1. (101) surface of α-cristobalite SiO2 with a single-silanol density of 4.9 nm⁻², C atom (in C9H27N3Sn; bonded to H, 2 C and Sn) of reacted Sn(iPr)(NMe2)3 (turned into C9H27N3Sn (with H2 from the slab, on O)), adsorbed at an areal density of 0.61/nm²: HSE06 ΔSCF on r2SCAN+rVV10 geometries (remark: its lab check passed, but had no case like this; other products may be lower) C 1s binding energy (referenced to the vacuum level of the adsorbate-free surface, calibrated to one measured line) 290.53 eV
2. amorphous indium gallium zinc oxide with an atomic ratio of In:Ga:Zn = 1:3:2, O atom (neighbours Ga at 1.81 Å (which has 4 O), Zn at 1.99 Å (5 O), Zn at 2.03 Å (4 O)), defect-free cell from quench 1, reconstructed into a lower-energy geometry, 1 eV spectral smearing, energy scale anchored to the experimental peak of ZnO: r2SCAN with a full core hole (remark: such values missed their lab check; a learned potential made the glass) onset energy of the oxygen K-edge NEXAFS spectrum at the 0.25 Mb level 531.51 eV, absorption-weighted mean photon energy ⟨E⟩ at the O K edge from 528 to 548 eV 538.63 eV, O K-edge XANES peak energy (peak 1 of 3) 533.7 eV, energy of the 2nd of 3 maxima in the oxygen K-edge X-ray absorption spectrum 540.8 eV, energy position of peak 3 of 3 in the O K-edge absorption spectrum 543.1 eV
3. gaseous AsFBr2, name: dibromofluoroarsine: B2GP-PLYP-D3(BJ)//ωB97X-D3(BJ) vertical IE 10.46 eV
4. otherwise H-covered Si(001)-2×1, strained by −3.0% in its plane, reaction Cl* + H* → HCl(g) (recombinative desorption) at neighbouring atoms of two dimers in one row (Si-Cl and Si-H), 2.22 nm² cell: transition-state theory on RPBE//r2SCAN+rVV10 (remark: r2SCAN+rVV10 missed its lab check on barriers; a state with two lone dangling bonds may have a lower, spin-polarized form; the products lie above the transition state; the saddle may be that of another motion) common logarithm of the reaction rate constant over the barrier (s⁻¹) at T = 400 °C -6.4, common logarithm of the reaction rate constant over the barrier (s⁻¹) at T = 600 °C -1.6, common logarithm of the reaction rate constant over the barrier (s⁻¹) at T = 800 °C 1.5, common logarithm of the reaction rate constant over the barrier (s⁻¹) at T = 1000 °C 3.5
5. amorphous HfO2 with 6.7 OH per nm², (cyclopentadienyl)tris(dimethylamido)hafnium adsorbed on a full inhibitor layer of ethanethiol (bound by EtSH + OH* → C2H5S* + H2O; 3.3 per nm²), less one molecule per cell,, 1.19 nm² cell, gas at 10 Pa: transition-state theory on optB88-vdW//r2SCAN+rVV10 (remark: not checked against measurements; one patch of a glass that a learned potential made; with estimated vibrations) log10 θ_eq of the intact molecule at 250 °C, neglecting reactions -1.7
6. BN (space group F-43m), La on B's site, with the pure elements as reservoirs: r2SCAN with HSE06 band edges (remark: not converged with the cell's size; not checked against measurements) formation energy (E_F = E_g/2) 14.14 eV, preferred defect charge q with the electron chemical potential at mid-gap 0.00 e
7. Pd3Bi (space group Pmma), r2SCAN structure, axes c < b < a: DFT-HSE06 average carrier speed at the Fermi level 6.16 ×10⁵ m/s
8. reaction CH3OH* + F* → CH3O* + HF* on Mo(110) precovered with 10.7 F per nm², surface cell area 1.12 nm²: r2SCAN+rVV10//rev-vdW-DF2 (remark: the same calculation in rev-vdW-DF2 missed its lab check on clean surfaces' barriers; the layer rearranges into a lower form than its reference; the layer rearranges into a higher form than its reference, and a lower one may exist; the layer has a lower arrangement that the search missed) E_TS − E_IS, with the reactants adsorbed separately as the initial state 0.61 eV
9. ZrO2:(Sc,Mo) in the polar Pca2₁ phase, on 6.25% and 3.12% of cation sites respectively, fully relaxed, single Zr29Sc2MoO64 SQS: r2SCAN+rVV10 average effective coordination number of Sc 6.4, average bond length of Sc 2.149 Å, average effective coordination number of Zr 6.7, average bond length of Zr 2.143 Å, average effective coordination number of Mo 5.8, average bond length of Mo 1.946 Å
10. bare MgO(100) surface, C atom (bonded to 2 F, and to O and Mg of the surface) of intact adsorbed CF2, adsorbed at an areal density of 0.71/nm²: PBEsol ΔSCF on r2SCAN+rVV10 geometries (remark: its lab check passed, but had no case like this; at best metastable, as a reacted form is lower) C 1s binding energy (referenced to the vacuum level of the adsorbate-free surface, calibrated to one measured line) 293.05 eV
11. amorphous Ga-Zn oxide (Ga:Zn = 1:2), Ga atom (bonded to 4 O; 3.45 Å from the defect) at interstitial H (charge -1; as H on metal; nearest metals Ga at 1.6 Å, Zn at 1.8 Å, Zn at 2.8 Å, Ga at 2.9 Å and Ga at 2.9 Å): LAK on r2SCAN geometries (remark: such values missed their lab check; a learned potential made the glass; usually not the lowest form at this charge; the sign means little, as η is near 1) ⁷¹Ga C_Q 6.8 MHz
12. a-InGaZnO4 obtained at a quenching rate of 3 K ps⁻¹, O atom (neighbours Zn at 1.91 Å (which has 4 O), Zn at 1.93 Å (5 O), In at 2.10 Å (5 O); 3.64 Å from the defect) at an O vacancy holding one H (charge +1; as H on metal; the missing O was bonded to 2 In, 1 Ga and 1 Zn; nearest metals In at 2.1 Å, Zn at 2.2 Å, Ga at 2.2 Å, In at 2.8 Å and Ga at 3.3 Å): LAK on r2SCAN geometries (remark: such values missed their lab check; a learned potential made the glass; includes a lasting rearrangement of the glass; the sign means little, as η is near 1) ¹⁷O quadrupolar coupling constant C_Q 3.20 MHz, asymmetry parameter of the nuclear quadrupole interaction 0.99
13. gas-phase dissociative ionization e⁻ + SiMe3(NHSiMe3) → SiMe3⁺ + NHSiMe3 + 2 e⁻: PBE0-D3(BJ)//ωB97X-D3(BJ) (remark: not checked against measurements) thermodynamic threshold energy at 0 K 10.99 eV
14. bare Cu2O(111) surface, ligand transfer O* + SF4 → O-SF3* + F*, which hands F to a top Cu atom (originally bonded to 1 O), 1.24 nm² surface cell: rev-vdW-DF2//r2SCAN+rVV10 (remark: not checked against measurements) adsorption energy before reaction (negative if bound) -0.85 eV, reaction energy from the separated reactants to the product, at the best site found -0.78 eV
15. freestanding ZrO2 membrane with (100) faces and 8 cation layers, derived from the tetragonal P42/nmc polymorph, Miller indices referred to a 3.6 × 3.6 × 5.2 Å cell, 3 H2O adsorbed per 37 Å² surface cell on each side: r2SCAN on r2SCAN+rVV10 geometries (remark: not checked against measurements) E_rel w.r.t. monoclinic P21/c bulk and H2O(g) at 0 K 24.2 meV per cation, ΔE_bulk of the parent phase relative to the m-phase (P21/c) 79.8 meV per cation
16. substitutional F on the O site in amorphous Ga-Zn-O (Ga:Zn = 1:5), O site, pre-defect bonds 1.80/1.82 Å to Ga and 1.96 Å to Zn, E_F = E_C, vs. ½F2 and ½O2: DFT-HSE06 (remark: a learned potential made the glass; not checked against measurements; one site in one model; the ion has left its site, so it's more like an interstitial near a neutral vacancy) energy required to form the defect in charge state -1 0.43 eV
17. formation of Hf(OH)4 and Ti(OH)4 from H2O and Ti(OH)3(OHf(OH)3) in an aqueous medium, 1 mol dm⁻³ in pure water, undissociated forms, no explicit solvent: ωB97M-V/C-PCM//B3LYP-D4 (remark: checked against only a few measurements) G(products) − G(reactants) at 25 °C 9.1 kJ/mol
18. clean Ru(0001) surface, reaction [C4H7O2]* + Ru(EtCp)2 → EtCp* + [C4H7O2]Ru(EtCp)* (Ru(EtCp)2 = bis(ethylcyclopentadienyl)ruthenium) at a full inhibitor layer of butanoic acid (bound by nPrCOOH → C4H7O2* + ½ H2; 6.3 per nm²), less one molecule per cell,, 1.57 nm² supercell: optB88-vdW//r2SCAN+rVV10 (remark: not checked against measurements; from a constrained structure, not a true saddle) energy of the transition state with respect to the separated reactants 7.16 eV, activation energy E_a referenced to the adsorbed state 7.86 eV
19. reaction Ru(acac)(CO)2* → Ru(acac)(CO)* + CO* on Ru/Si-terminated CsCl-type RuSi(110), acac: acetylacetonate: rev-vdW-DF2 (remark: this method missed its lab check) E_a from the adsorbed reactant 0.56 eV
20. C (space group Fd-3m), Cu on C's site, charge -2, spin 1/2, about Cs symmetry, nucleus: C with 4 C at 1.53 to 1.55 Å, 3.96 Å from the atom with the most spin, mean of 2 alike: PBEsol on HSE06 geometries isotropic HFCC for ¹³C 24.6 MHz, b(¹³C) (where A∥ = a + 2b) 2.92 MHz, atomic spin population (Voronoi partitioning) 0.024 electrons
21. the gas-phase reaction CH3C(O)CHCO → CH3C(CH)O + CO: a collision-limit estimate on r2SCAN-D4//PBE0-D3(BJ) with Lindemann falloff (remark: not checked against measurements; a ground state's spin is unsure; the products need a change of spin) common logarithm of an upper bound to k in s⁻¹ at 300 °C, N2 bath gas at 100 Pa -11.9
22. the gas-phase dissociative electron attachment e⁻ + SiMe2Et → SiMe2 + C2H5⁻: CCSD(T)//ωB97X-D3(BJ) (remark: not checked against measurements) thermodynamic threshold energy at 0 K 2.71 eV
23. solid Al2(C5H9O2)2(Et)4 (C5H9O2 has SMILES [O-]CC1CCCO1), molecular crystal, SG P21/c, 4 f.u./primitive cell: rev-vdW-DF2 mean Al-O bond length 1.996 Å, mean Al-C bond length 1.995 Å, shortest intermolecular carbon–hydrogen contact distance 2.74 Å, nearest H–H distance between neighbouring molecules 2.20 Å, nearest C–C distance between neighbouring molecules 3.50 Å
24. Hf1 N1 (space group Fm-3m), H_i migration, ignoring quantum-mechanical tunneling: RPBE + harmonic transition-state theory on rescaled r2SCAN geometries and vibrations (remark: not checked against measurements) log10 of the diffusion coefficient in m²/s at 100 °C -24.0, log10 of the diffusion coefficient in m²/s at 400 °C -15.9, log10 of the diffusion coefficient in m²/s at 800 °C -12.2, activation energy for diffusion from the Arrhenius slope at 400 °C 1.35 eV, log10 of the diffusion pre-exponential factor D_0 (m²/s) at 400 °C -5.8
25. Al2O3 (amorphous, 7.2 OH/nm²) with the adsorbate from O-H* + Ru(PhEt)(Et-chd) → O-Ru(PhEt)(Et-chd·H)*, H2 adsorbed, 1.11 nm² supercell: transition-state theory on ωB97M-V//r2SCAN+rVV10 (remark: not checked against measurements; one patch of a glass that a learned potential made; the slab has a lower form) Arrhenius activation energy for molecular desorption (250 °C) 0.04 eV, 150 °C rate constant for desorption as the intact molecule, as log10(k/s⁻¹) 12.3, 250 °C rate constant for desorption as the intact molecule, as log10(k/s⁻¹) 12.4, 350 °C rate constant for desorption as the intact molecule, as log10(k/s⁻¹) 12.5, 450 °C rate constant for desorption as the intact molecule, as log10(k/s⁻¹) 12.5
26. a 5-layer stack of WSe2 in AbA CaC AbA BaB AbA stacking, sites lettered from the bottom, anions in capitals: HSE06 on r2SCAN+rVV10 geometries (remark: not checked against measurements) theoretical band gap 1.6 eV
27. RuAl(110) with a terrace Cl coverage of 4.0 nm⁻², etch step *AlCl + *Cl → AlCl2(g) (the Al is an adatom, and takes Cl from the terrace), 1.00 nm² surface cell: r2SCAN+rVV10 (remark: r2SCAN+rVV10's magnetism here may be an artefact) Bader charge of the reacting Ru at the TS -1.43 e, Bader charge of the reacting Cl at the TS -0.69 e
28. isolated I⁰–Re⁰ atom pair, lowest-lying state found, measured from the free-atom dissociation limit: scalar-relativistic ωB97M-V (remark: not checked against measurements) interaction potential at an internuclear distance of 0.4 Å 8527.5 eV, interaction potential at an internuclear distance of 0.45 Å 5912.3 eV, interaction potential at an internuclear distance of 0.5 Å 4239.6 eV, interaction potential at an internuclear distance of 0.6 Å 2340.1 eV, interaction potential at an internuclear distance of 0.7 Å 1347.1 eV, interaction potential at an internuclear distance of 0.8 Å 800.2 eV
29. second transition state in the aqueous cleavage of the Si-Br bond of Si(SiH3)3-Br (a cluster model of silicon after a halogen's etch) by water (helped by HF), 3 further explicit waters, etchant at 1 mol/L, associative path; at this point: Si-Br breaks and 2 H transfers: ωB97M-V/SMD//B3LYP-D4 Si–Br(leaving group) Wiberg bond index 0.19, q_IAO(central Si) 0.37 e, leaving-bromine IAO charge -0.68 e
30. indium atom replacing selenium in a free-standing 2H-MoSe2 monolayer: DFT-HSE06 (remark: a lower bound, as the guest's own compounds aren't counted; not checked against measurements) neutral defect formation energy under Mo-rich conditions, with μ_In referenced to solid In 1.74 eV, neutral defect formation energy under Se-rich conditions, with μ_In referenced to solid In 2.90 eV
31. otherwise H-covered Ge(001)-2×1, reaction SnH4(g) → SnH3* + H* (dissociative adsorption) at the two atoms of one dimer (bare Ge and bare Ge), 2.56 nm² cell: HSE06-D3(BJ)//r2SCAN+rVV10 (remark: r2SCAN+rVV10 missed its lab check on barriers) E_a (relative to the adsorbed state) 0.27 eV, E_TS − E(separated reactants) -0.42 eV, reverse activation energy 1.76 eV, ΔE‡_overall, largest rise from any state to a subsequent one 0.27 eV
32. Y-doped wurtzite AlN with Y on 16.7% of cation sites, (0001)-oriented film at -1% biaxial strain, single Al40Y8N48 special quasirandom structure: DFT (LDA) (remark: the same calculation in r2SCAN+rVV10 missed its lab check) ε_∞ perpendicular to c 5.06, high-frequency relative permittivity ε_∞ along c 5.23